[PBEsol on HSE06 geometries] monoclinic HfO₂ (P2₁/c, no. 14), S_O-Lu_Hf, charge 0, spin 1/2, on the O site with 3 Hf at a mean 2.08 Å, about C1 symmetry, nucleus: Lu with 6 O at 2.14 to 2.31 Å and 1 S at 2.89 Å, part of the defect, 2.89 Å from the atom with the most spin (remark: this charge is never the stable one): net spin on the atom (in its Voronoi cell) = 0.024 electrons